DFT results

MS-PBEl run on K2HgTe2 (C2/m, #12), (110) face, 14.6-Å-thick slab finished: ionization potential = 3.43 eV
MACE-MPA-0 (machine-learned potential) run on CaCuBi (P63mc, #186), (10-10) face, 4.0-Å-thick slab finished: surface energy = 0.64 J/m²
PET-MAD-S 1.6 (machine-learned potential) run on TiZnGa (P63/mmc, #194), (11-20) face, 8.4-Å-thick slab finished: surface energy = 1.51 J/m²
HSE06 hybrid DFT run on V3Ru4Ni (I4/mmm, #139) (remark: doubtful: it includes the strain energy of another functional's geometry) finished: energy of formation = -0.34 eV per atom
DFT (PBEsol) run on HfTiSnS6, neutral S vacancy (VS) (site 1 of 2) in a sheet, simulation box of 36 atoms finished: ionization potential = 6.17 eV
r2SCAN meta-GGA run on Co2PtCu5 (Cmmm, #65), Mn replacing Co (MnCo) (next to 2 Co and 10 Cu), 1/8 substitution finished: substitution energy = -0.89 eV
DFT (PBEsol) run on WMo5Al2 (P-4m2, #115), neutral Mo vacancy (VMo) (site 1 of 2), simulation box of 32 atoms finished: density of states within about 0.4 eV of the Fermi level = 0.521 states/eV per atom
r²SCAN+D3(BJ) run on LaH2Cl, neutral Cl vacancy (VCl) in a sheet, 72-atom simulation cell, with respect to the elemental phases finished: defect formation energy = 4.55 eV